Calculated properties

1. Sc₂TiAlN [P4/mmm, tetragonal]: DFT (r2SCAN) (remark: metallic, and in good metals electrons carry most of the heat) electronic contribution to the thermal conductivity at 300 K (Wiedemann–Franz law) 21 W m-1 K-1, B/G ratio 1.40, longitudinal sound velocity 8.15 km/s, transverse sound velocity 4.93 km/s, average sound velocity 5.45 km/s, Debye temperature 644 K, κ_min 1.6 W m-1 K-1
2. CaRhSi₃ [I4mm, tetragonal]: DFT (r2SCAN) (remark: metallic, and in good metals electrons carry most of the heat) electronic contribution to the thermal conductivity at 300 K (Wiedemann–Franz law) 22 W m-1 K-1, B/G ratio 2.77, longitudinal sound velocity 6.09 km/s, transverse sound velocity 3.01 km/s, average sound velocity 3.38 km/s, Debye temperature 390 K, κ_min 1.0 W m-1 K-1
3. Ca₃YAl₈ [P3m1, trigonal]: DFT (r2SCAN) (remark: metallic, and in good metals electrons carry most of the heat) electronic contribution to the thermal conductivity at 300 K (Wiedemann–Franz law) 32 W m-1 K-1, B/G ratio 1.33, longitudinal sound velocity 6.84 km/s, transverse sound velocity 4.19 km/s, average sound velocity 4.63 km/s, Debye temperature 500 K, κ_min 1.1 W m-1 K-1
4. Nb₄SnGeB₂ [P-6m2, hexagonal]: DFT (r2SCAN) (remark: metallic, and in good metals electrons carry most of the heat) electronic contribution to the thermal conductivity at 300 K (Wiedemann–Franz law) 22 W m-1 K-1, B/G ratio 2.26, longitudinal sound velocity 5.98 km/s, transverse sound velocity 3.15 km/s, average sound velocity 3.53 km/s, Debye temperature 420 K, κ_min 1.1 W m-1 K-1
5. Tb₄CoCd [F-43m, cubic]: DFT (r2SCAN) (remark: metallic, and in good metals electrons carry most of the heat) electronic contribution to the thermal conductivity at 300 K (Wiedemann–Franz law) 4.6 W m-1 K-1, B/G ratio 2.24, longitudinal sound velocity 3.27 km/s, transverse sound velocity 1.73 km/s, average sound velocity 1.94 km/s, Debye temperature 197 K, κ_min 0.44 W m-1 K-1
6. Zr3Rh2PtZn3 [P-62m]: DFT (r2SCAN) (remark: metallic, and in good metals electrons carry most of the heat) electronic contribution to the thermal conductivity (WF law, PBEsol, 300 K) 9.7 W m-1 K-1, B/G ratio 3.67, longitudinal sound velocity 4.73 km/s, transverse sound velocity 2.11 km/s, average sound velocity 2.38 km/s, Debye temperature 276 K, κ_min 0.75 W m-1 K-1
7. Hf2CuAg [P4mm]: DFT (r2SCAN) (remark: metallic, and in good metals electrons carry most of the heat) electronic contribution to the thermal conductivity at 300 K (Wiedemann–Franz law) 40 W m-1 K-1, B/G ratio 2.36, longitudinal sound velocity 4.10 km/s, transverse sound velocity 2.13 km/s, average sound velocity 2.39 km/s, Debye temperature 271 K, κ_min 0.68 W m-1 K-1
8. Ti₂V₃C₄ [C2/m, monoclinic]: DFT (r2SCAN) (remark: metallic, and in good metals electrons carry most of the heat) electronic contribution to the thermal conductivity at 300 K (Wiedemann–Franz law) 19 W m-1 K-1, B/G ratio 1.48, longitudinal sound velocity 9.16 km/s, transverse sound velocity 5.46 km/s, average sound velocity 6.04 km/s, Debye temperature 827 K, κ_min 2.4 W m-1 K-1
9. pyrite-type IrO₂: DFT (r2SCAN) (remark: metallic, and in good metals electrons carry most of the heat) electronic contribution to the thermal conductivity at 300 K (Wiedemann–Franz law) 40 W m-1 K-1, B/G ratio 2.03, longitudinal sound velocity 6.46 km/s, transverse sound velocity 3.52 km/s, average sound velocity 3.93 km/s, Debye temperature 548 K, κ_min 1.7 W m-1 K-1
10. PtAl6Ge2 [P-62m]: DFT (r2SCAN) (remark: metallic, and in good metals electrons carry most of the heat) electronic contribution to the thermal conductivity (WF law, PBEsol, 300 K) 30 W m-1 K-1, B/G ratio 2.97, longitudinal sound velocity 4.96 km/s, transverse sound velocity 2.39 km/s, average sound velocity 2.68 km/s, Debye temperature 312 K, κ_min 0.83 W m-1 K-1
11. Sc₂ZrAl [P4/mmm, tetragonal]: DFT (r2SCAN) (remark: metallic, and in good metals electrons carry most of the heat) electronic contribution to the thermal conductivity (WF law, PBEsol, 300 K) 16 W m-1 K-1, B/G ratio 1.61, longitudinal sound velocity 5.98 km/s, transverse sound velocity 3.49 km/s, average sound velocity 3.87 km/s, Debye temperature 413 K, κ_min 0.93 W m-1 K-1
12. Pt₂Te [P6₃/mmc, hexagonal]: DFT (r2SCAN) (remark: metallic, and in good metals electrons carry most of the heat) electronic contribution to the thermal conductivity at 300 K (Wiedemann–Franz law) 48 W m-1 K-1, B/G ratio 3.49, longitudinal sound velocity 3.92 km/s, transverse sound velocity 1.78 km/s, average sound velocity 2.01 km/s, Debye temperature 222 K, κ_min 0.57 W m-1 K-1
13. Y₂NiRu [P4/mmm, tetragonal]: DFT (r2SCAN) (remark: metallic, and in good metals electrons carry most of the heat) electronic contribution to the thermal conductivity at 300 K (Wiedemann–Franz law) 86 W m-1 K-1, B/G ratio 2.07, longitudinal sound velocity 4.78 km/s, transverse sound velocity 2.59 km/s, average sound velocity 2.89 km/s, Debye temperature 320 K, κ_min 0.77 W m-1 K-1
14. Sc₂NS [P6₃/mmc, hexagonal]: DFT (r2SCAN) (remark: metallic, and in good metals electrons carry most of the heat) electronic contribution to the thermal conductivity at 300 K (Wiedemann–Franz law) 27 W m-1 K-1, B/G ratio 1.37, longitudinal sound velocity 8.65 km/s, transverse sound velocity 5.26 km/s, average sound velocity 5.81 km/s, Debye temperature 712 K, κ_min 1.8 W m-1 K-1
15. BaCu2Si [R-3m]: DFT (r2SCAN) (remark: metallic, and in good metals electrons carry most of the heat) electronic contribution to the thermal conductivity at 300 K (Wiedemann–Franz law) 30 W m-1 K-1, B/G ratio 2.16, longitudinal sound velocity 4.27 km/s, transverse sound velocity 2.28 km/s, average sound velocity 2.55 km/s, Debye temperature 274 K, κ_min 0.64 W m-1 K-1
16. ZrIn₆ [Fm-3m, cubic]: DFT (r2SCAN) (remark: metallic, and in good metals electrons carry most of the heat) electronic contribution to the thermal conductivity at 300 K (Wiedemann–Franz law) 19 W m-1 K-1, B/G ratio 2.54, longitudinal sound velocity 3.57 km/s, transverse sound velocity 1.81 km/s, average sound velocity 2.03 km/s, Debye temperature 207 K, κ_min 0.47 W m-1 K-1
17. TaNbSi₂P₂ [P4mm, tetragonal]: DFT (r2SCAN) (remark: metallic, and in good metals electrons carry most of the heat) electronic contribution to the thermal conductivity at 300 K (Wiedemann–Franz law) 15 W m-1 K-1, B/G ratio 1.71, longitudinal sound velocity 6.68 km/s, transverse sound velocity 3.83 km/s, average sound velocity 4.25 km/s, Debye temperature 512 K, κ_min 1.3 W m-1 K-1
18. Hf₂GeSb₃ [P-4m2, tetragonal]: DFT (r2SCAN) (remark: metallic, and in good metals electrons carry most of the heat) electronic contribution to the thermal conductivity at 300 K (Wiedemann–Franz law) 18 W m-1 K-1, B/G ratio 2.00, longitudinal sound velocity 4.10 km/s, transverse sound velocity 2.25 km/s, average sound velocity 2.51 km/s, Debye temperature 265 K, κ_min 0.60 W m-1 K-1
19. fluorite-type ScH₂ [Fm-3m, cubic]: DFT (r2SCAN) (remark: metallic, and in good metals electrons carry most of the heat) electronic contribution to the thermal conductivity at 300 K (Wiedemann–Franz law) 50 W m-1 K-1, B/G ratio 1.38, longitudinal sound velocity 8.30 km/s, transverse sound velocity 5.04 km/s, average sound velocity 5.57 km/s, Debye temperature 797 K, κ_min 2.4 W m-1 K-1
20. CaMg₂Rh [Pnma, orthorhombic]: DFT (r2SCAN) (remark: metallic, and in good metals electrons carry most of the heat) electronic contribution to the thermal conductivity at 300 K (Wiedemann–Franz law) 37 W m-1 K-1, B/G ratio 2.27, longitudinal sound velocity 4.97 km/s, transverse sound velocity 2.62 km/s, average sound velocity 2.92 km/s, Debye temperature 312 K, κ_min 0.73 W m-1 K-1
21. AcH2 [Fm-3m]: DFT (r2SCAN) (remark: metallic, and in good metals electrons carry most of the heat) electronic contribution to the thermal conductivity at 300 K (Wiedemann–Franz law) 37 W m-1 K-1, B/G ratio 1.72, longitudinal sound velocity 3.70 km/s, transverse sound velocity 2.12 km/s, average sound velocity 2.35 km/s, Debye temperature 271 K, κ_min 0.66 W m-1 K-1
22. HoRh₂B₂C [I4/mmm, tetragonal]: DFT (r2SCAN) (remark: metallic, and in good metals electrons carry most of the heat) electronic contribution to the thermal conductivity at 300 K (Wiedemann–Franz law) 38 W m-1 K-1, B/G ratio 4.09, longitudinal sound velocity 5.59 km/s, transverse sound velocity 2.40 km/s, average sound velocity 2.71 km/s, Debye temperature 351 K, κ_min 1.1 W m-1 K-1
23. BaAu₂ZnIn [I-4m2, tetragonal]: DFT (r2SCAN) (remark: metallic, and in good metals electrons carry most of the heat) electronic contribution to the thermal conductivity at 300 K (Wiedemann–Franz law) 26 W m-1 K-1, B/G ratio 4.44, longitudinal sound velocity 2.89 km/s, transverse sound velocity 1.20 km/s, average sound velocity 1.36 km/s, Debye temperature 139 K, κ_min 0.35 W m-1 K-1
24. Y3Ru2Au [P4/mmm]: DFT (r2SCAN) (remark: metallic, and in good metals electrons carry most of the heat) electronic contribution to the thermal conductivity at 300 K (Wiedemann–Franz law) 71 W m-1 K-1, B/G ratio 2.62, longitudinal sound velocity 4.27 km/s, transverse sound velocity 2.15 km/s, average sound velocity 2.41 km/s, Debye temperature 261 K, κ_min 0.63 W m-1 K-1